Simulation summary

Crystal & Case & Method & Remark & Result \\
\hline
monoclinic HfO$_2$($\bar{1}$11) hydroxylated to 2.3 bridged and 2.3 terminal OH groups/nm² & Si atom (bonded to 3 Cl and Si) of intact adsorbed Si2Cl6, 0.76 nm⁻² coverage & PBEsol ΔSCF on r²SCAN+rVV10 geometries & not checked against measurements; partly dissociated, with a bond stretched by over 18%; at best metastable, as a reacted form is lower & Si 2p3/2 BE shift (reference: Si attached to Si and 3 Cl in Si$_2$Cl$_6$ vapor) -2.07 eV \\
Ir(111) with a quarter monolayer of O adsorbed at fcc hollows in a (2×2) pattern & Si atom (in SiH; bonded to H, and to O and 2 Ir of the surface) of reacted SiH2 (split into SiH (on Ir and O) and H (on Ir)), 0.98 nm⁻² coverage & PBEsol ΔSCF on r²SCAN+rVV10 geometries & not checked against measurements; other products may be lower & XPS chemical shift of Si 2p3/2 vs. Si bonded to 2 H in SiH$_2$(g) (adsorbate-free surface work function added) -2.85 eV \\
a-SiO$_2$ with OH coverage of 4.1 nm⁻² & Si atom (in C4H13N2Si; bonded to H and 2 N, and to O of the surface) of the adsorbed product of the step O-H* + SiH(NMe2)3 → O-SiH(NMe2)2* + HNMe2, 0.69 nm⁻² coverage & r²SCAN ΔSCF on r²SCAN+rVV10 geometries & not checked against measurements; one small patch, and a learned potential made the glass; the surface is metastable, as it has a lower form; the product may have lower forms & core-level Si 2p3/2 binding-energy shift (relative to Si bonded to H and 3 N in gaseous SiH(NMe2)3) 1.09 eV; initial-state part of the Si 2p3/2 shift (relative to Si bonded to H and 3 N in gaseous SiH(NMe2)3) 1.59 eV; final-state (screening) part of the Si 2p3/2 shift (relative to Si bonded to H and 3 N in gaseous SiH(NMe2)3) -0.50 eV \\
pristine (0001) facet of α-phase Al$_2$O$_3$ & Si atom (in Cl2HSi; bonded to H and 2 Cl, and to O of the surface) of reacted SiHCl3 (split into Cl2HSi (on Al and O) and Cl (on Al)), 0.73 nm⁻² coverage & r²SCAN ΔSCF on r²SCAN+rVV10 geometries & not checked against measurements; other products may be lower & Si 2p3/2 core-level binding energy shift ΔE$_B$ referenced to Si coordinated by H and 3 Cl in the free SiHCl$_3$ molecule -1.07 eV; initial-state part of the Si 2p3/2 shift (relative to Si bonded to H and 3 Cl in gaseous SiHCl3) -0.15 eV; final-state (screening) part of the Si 2p3/2 shift (relative to Si bonded to H and 3 Cl in gaseous SiHCl3) -0.92 eV \\
clean RuAl(110) & Si atom (in SiH; bonded to H, and to 2 Ru of the surface) of reacted SiH3 (split into SiH (on Ru) and 2 × H (on Ru)), 1.00 nm⁻² coverage & r²SCAN ΔSCF on r²SCAN+rVV10 geometries & not checked against measurements; other products may be lower & XPS chemical shift of Si 2p3/2 vs. Si bonded to 4 H in SiH$_4$(g) (adsorbate-free surface work function added) -3.16 eV; initial-state component of the Si 2p3/2 XPS chemical shift with respect to Si coordinated by 4 H in gaseous SiH$_4$, after addition of the adsorbate-free substrate's work function 0.91 eV; screening contribution ΔE$_{scr}$ to the Si 2p3/2 XPS shift from Si with 4 H nearest neighbours in SiH$_4$ vapour, after adding the surface's pre-adsorption work function -4.07 eV \\
clean (0001) surface of ruthenium & Si atom (in C5H16NSi2; bonded to N and 2 C, and to Ru of the surface) of reacted SiMe3(NHSiMe3) (split into C5H16NSi2 (on Ru) and CH3 (on Ru)), 0.99 nm⁻² coverage & RPBE ΔSCF on r²SCAN+rVV10 geometries & not checked against measurements; other products may be lower & core-level Si 2p3/2 binding-energy shift (relative to Si bonded to N and 3 C in gaseous SiMe3(NHSiMe3), after adding the adsorbate-free surface's work function) -0.81 eV \\
amorphous InGaZnO4 with 6.9 OH per nm² & Si atom (in Cl4Si2; bonded to Cl and Si, and to 2 O of the surface) of the adsorbed product of the step O-H* + O-Si(SiCl3)Cl2* → (O)2Si(SiCl3)Cl* + HCl (earlier: Si2Cl6 binds at O-H and loses Cl as HCl; SiCl3 = trichlorosilyl), coverage 0.86 per nm² & r²SCAN ΔSCF on r²SCAN+rVV10 geometries & not checked against measurements; one small patch, and a learned potential made the glass; the surface is metastable, as it has a lower form; the product may have lower forms & Si 2p3/2 BE shift (reference: Si attached to Si and 3 Cl in Si$_2$Cl$_6$ vapor) -2.51 eV; initial-state Si 2p3/2 CLS vs. Si with 3 Cl and one Si as nearest neighbors in Si$_2$Cl$_6$ vapor -1.75 eV; Si 2p3/2 BE shift due to final-state effects (ref. Si bound to 3 Cl and Si in Si$_2$Cl$_6$ vapour) -0.76 eV \\
Si(110), with one H on each top Si atom & Si atom (in C3H9Si; bonded to 3 C, and to Si of the surface) of the adsorbed product of the step Si-H* + SiMe3(NMe2) → Si-SiMe3* + HNMe2, coverage 0.80 per nm² & r²SCAN ΔSCF on r²SCAN+rVV10 geometries & not checked against measurements; the product may have lower forms & Si 2p3/2 CLS (reference: Si bonded to N and 3 C in SiMe3(NMe2) vapor) -1.29 eV; initial-state part of the Si 2p3/2 shift (relative to Si bonded to N and 3 C in gaseous SiMe3(NMe2)) 0.69 eV; final-state (screening) part of the Si 2p3/2 shift (relative to Si bonded to N and 3 C in gaseous SiMe3(NMe2)) -1.98 eV \\